Computed values

crystal	system	theory	remark	shortest F–N distance [Å]	average change in the vectors between bonded atoms far from any dopant [Å]
a free-standing (110) film of 6 cation layers cut from rutile (P42/mnm) TiO2	2×1 cell, bare, doped with 1 N for O and 1 F for O per 38 Å² cell, dopants in the middle layers	r2SCAN+rVV10	not checked against measurements	3.94	0.01